r2SCAN predicts that O-deficient site (V_O) with 2 H added, close to the monoclinic HfO2(001)/a-SiO2 interface (2.5 Å into the monoclinic HfO2 from interface 1) (remark: one site in one model; a metastable level in HSE06; the passivant doesn't stay bonded at the defect; its depth differs with its charge; the same calculation in HSE06 missed its lab check) has a Fermi level above the monoclinic HfO2 VBM at which charge states +4 and +3 have equal formation energy of 1.90 eV and a Fermi level above the monoclinic HfO2 VBM at which charge states +3 and +2 have equal formation energy of 0.56 eV.